Computed values

orthorhombic Hf2ZrTaSi2 (Fmm2, No. 42), W substituting for Hf (W_{Hf}), 1 of 12 replaced; MS-B86bl; electronic density of states near the Fermi level (within about 0.4 eV): 0.461 states/eV per atom
rhombohedral Sc4RhCo2Zn (R-3m, No. 166), Ir substituting for Rh (Ir_{Rh}), 1 of 4 replaced; r2SCAN meta-GGA; electronic density of states near the Fermi level (within about 0.4 eV): 0.579 states/eV per atom; near-EF spin polarization: -2.63 %; net μ_spin per cell: 3.812 μB; largest single-site spin moment (m_max): 1.374 μB